DFT results

Compound; Case; Functional; Remark; C_Q(⁷¹Ga) [MHz]
amorphous In-Ga oxide (In:Ga = 1:5); "Ga atom (bonded to 4 O; 2.64 Å from the defect) at an O vacancy holding one H (charge -1; as H on metal; the missing O was bonded to 3 Ga; nearest metals Ga at 1.8 Å, Ga at 1.8 Å, Ga at 2.0 Å, Ga at 3.3 Å and Ga at 3.6 Å)"; HSE06 on r2SCAN geometries; "such values missed their lab check; a learned potential made the glass; metals trap two of the electrons, and in HSE06 such forms are almost never as stable as charge +1"; 12.0